[mBEEF] SrAuGa2Sn(100) surface (#44), d_slab = 8.7 Å (remark: doubtful): density of states within about 0.2 eV of the Fermi energy = 0.503 states/eV per atom
[PBEsol] Mg3Y2Sc(110) surface (#123), d_slab = 7.8 Å: density of states within about 0.2 eV of the Fermi energy = 1.351 states/eV per atom
[HSE06] Pd2AuCu2(001) surface (#12), d_slab = 4.3 Å: density of states within about 0.2 eV of the Fermi energy = 0.328 states/eV per atom
[PBEsol+SOC] Hf3MnIr2(110) surface (#123), d_slab = 4.6 Å (remark: doubtful): density of states within about 0.2 eV of the Fermi energy = 1.007 states/eV per atom
[r2SCAN] Hf2CoCuGe2(11-20) surface (#156), d_slab = 4.1 Å: density of states within about 0.2 eV of the Fermi energy = 0.456 states/eV per atom
[r2SCAN] MgY2CoO6 (#148) (remark: doubtful: the run may have ended in a false, metastable or unconverged electronic or spin state): density of states within about 0.2 eV of the Fermi energy = 0.495 states/eV per atom, DOS spin polarization near EF = -100 %, largest local spin magnetic moment μ_spin = 0.751 Bohr magnetons
[PBEsol] La5Au (P4/mmm), (110) surface, 10.5 Å film: density of states within about 0.2 eV of the Fermi energy = 1.424 states/eV per atom
[PBEsol] Au8Ag3Al2(010) surface (#65), d_slab = 7.5 Å: density of states within about 0.2 eV of the Fermi energy = 0.335 states/eV per atom
[PBEsol] Pd5Ag (#65): density of states within about 0.2 eV of the Fermi energy = 1.475 states/eV per atom
[PBEsol] Hf4RuZn3 (P4/mmm), (110) surface, 6.9 Å film: density of states within about 0.2 eV of the Fermi energy = 0.983 states/eV per atom
[r²SCAN+rVV10] ordered PtGe0.5Si0.5(100) surface (#51), d_slab = 4.9 Å: density of states within about 0.2 eV of the Fermi energy = 0.169 states/eV per atom
[HISS] Ba2InTe4(100) surface (#11), d_slab = 7.8 Å: density of states within about 0.2 eV of the Fermi energy = 0.071 states/eV per atom